Compound	Symmetry	expt.	Theory	Formation energy [eV per atom]
SrBiO2I	Cmcm, #63	-	r²SCAN+rVV10	-2.06
Sr2MnOsO6	P4/mnc, #128	-	r²SCAN+rVV10	-2.39
SbSeI	Pnma, #62	formation enthalpy = -22.3 kcal/mol, or -0.322 eV/atom (vapour pressure measurement)	PBE	-0.33
Lu2Hf5O13	P1, #1	-	HSE06	-3.65
KYBe4N4	P4/nbm, #125	-	r²SCAN+rVV10	-1.25
Sc4O	Pm-3m, #221	-	PBE	-1.10
SrMgGeF6	Pmn21, #31	-	r²SCAN+rVV10	-3.44
Mg2MnCrO6	P1, #1	-	r²SCAN+U	-2.41